Simulation summary

crystal & space group & system & theory & remark & result \\
\hline
Bi₂InSbSe₆ & - & two-dimensional structure & HSE06@PBE & doubtful & electron affinity (EA) 4.5 eV \\
Cd₄SSe₂Te & P3m1 & P3m1-ordered, unlike-pair fraction 10% & PET-MAD-S 1.6 (machine-learned potential) & - & formation energy from the elements -0.7 eV/atom \\
C₅Si₄Ta & R3m & - & PET-MAD-S 1.6 (machine-learned potential) & - & incompressibility 206 GPa \\
BiSe₆Sr₂Ti & P4/mmm & - & GGA-PBE & - & density 5.048 g/cm3; average nearest-neighbor distance ⟨dNN⟩ 2.770 Å; a 5.330 Å; unit-cell parameter c 10.49 Å; average nearest-neighbor distance at the 6-coordinate Bi site 2.714 Å \\
AsBiSe₂Te & - & two-dimensional structure, ε_biax = +2% in plane & PW91 & - & calculated VBM–CBM gap 0.7 eV \\
Sr2FePtO6 & P4/mmm & - & HSEsol & - & calculated VBM–CBM gap 0.0 eV \\
Cs₂N₂TeZn₃ & P6/mmm & - & AM05 & - & mean atomic volume 30 Å3/atom \\
CoNb₂Ru₃Ti₂ & Fmmm & biaxially strained by -2.25% in the (100) plane & GGA-PBEsol & doubtful & largest Nb–ligand distance in the first coordination shell 2.660 Å; out-of-plane strain ε⊥ for the (100) orientation 3.564 % \\
O₉Pb₃Ti₂Zr & Cmmm & 4 GPa & GGA-PBEsol & - & mh* (harmonic average over directions) 0.444 m₀ \\
Al₄Ni₂PtRu & R3̄m & - & SevenNet-0 (machine-learned potential) & - & elastic tensor component C44 27.82 GPa; Poisson's ratio (Voigt–Reuss–Hill average) 0.415; speed of sound (longitudinal, polycrystalline) 5.174 km s⁻¹; vt (polycrystal) 1.970 km s⁻¹; elastic Debye temperature θD 282.3 K \\
BST 50/50 & P4/mmm & biaxially strained by -3% in the (110) plane & GGA-PBE & - & out-of-plane strain ε⊥ for the (110) orientation 1.830 % \\
NbS₃SeW & C2/m & biaxially strained by +1.5% in the (100) plane & GFN1-xTB (tight binding) & doubtful: the cells may differ in a second way, such as a distortion that only some of them made, so their differences needn't come from the stated change & DOS near EF (about ±0.4 eV) 0.578 states/eV per atom; ΔE vs. the undeformed cell 4.482 meV/atom \\